First-principles data

crystal & system & functional & remark & Ni 2p3/2 binding energy shift relative to the substrate peak [eV] & initial-state component of the Ni 2p3/2 binding energy shift with respect to the substrate line [eV] & Ni 2p3/2 XPS shift due to final-state effects, measured from the substrate's own peak [eV] \\
\hline
clean (010) face of orthorhombic NiSi (Pnma, shortest axis b) & surface Ni atom (bonded to 4 Si, and to C and Zn of the adsorbate; 0.2 Å above the adsorbate-free surface's top heavy atom) beside reacted ZnMe2 (split into CH3Zn (on Ni and Si) and CH3 (on Si)), surface coverage 0.89 nm⁻² & r2SCAN ΔSCF on r2SCAN+rVV10 geometries & its lab check passed, but had no case like this; the thin slab distorts; the surface is metastable, as it has a lower form; other products may be lower & -0.79 & -0.77 & -0.02 \\